{"formula": "tetragonal Ca₂HgNBi", "sg": "P4/mmm", "xc": "HSE06", "ΔHf [eV/atom]": -0.55}
{"formula": "rhombohedral CsNCO", "sg": "R3m", "xc": "PBEsol", "ΔHf [eV/atom]": -1.02}
{"formula": "trigonal SrInGeH", "sg": "P3m1", "xc": "MACE-MPA-0 (machine-learned potential)", "ΔHf [eV/atom]": -0.40}
{"formula": "Ba2Sr2Cu", "sg": "P4/mmm", "xc": "AM05", "ΔHf [eV/atom]": 0.16}
{"formula": "orthorhombic ReCoB₂", "sg": "Amm2", "xc": "r2SCAN+rVV10", "ΔHf [eV/atom]": -0.22}
{"formula": "Co2MnIn", "sg": "Fm-3m", "xc": "r2SCAN+rVV10", "ΔHf [eV/atom]": -0.01}
{"formula": "rhombohedral Sr₂AuP", "sg": "R3m", "xc": "PBEsol+D3(BJ)", "ΔHf [eV/atom]": -0.79}
{"formula": "tetragonal CaCuMnGe₂", "sg": "I4̄m2", "xc": "r2SCAN", "ΔHf [eV/atom]": -0.46}
{"formula": "tetragonal TaPd₂Ni", "sg": "P4/mmm", "xc": "PET-OMat-S (machine-learned potential)", "ΔHf [eV/atom]": -0.25}
{"formula": "tetragonal RuRh₄Al₅", "sg": "P4/mmm", "xc": "r2SCAN", "ΔHf [eV/atom]": -1.11}
{"formula": "LiSr2AgSb2", "sg": "P-6m2", "xc": "HSE06", "remark": "doubtful: it includes the strain energy of another functional's geometry", "ΔHf [eV/atom]": -0.97}
{"formula": "LiSeO3F", "sg": "C2/m", "xc": "rVV10", "ΔHf [eV/atom]": -1.33}